Simulation summary

r2SCAN run on Sr12Nd4O15 (Im-3m) finished: V/N = 17 Å3/atom
r2SCAN run on HgTi2O5 (100) surface (P-1, triclinic) finished: surface formation energy = 0.7 J/m^2
r2SCAN run on ordered ScTa0.25Nb0.75O4 (Pmm2, orthorhombic) finished: net spin moment = 0.0 μ_B/atom
r2SCANh run on Li2Si(CN2)3 (R-3c, rhombohedral) finished: V/N = 10 Å3/atom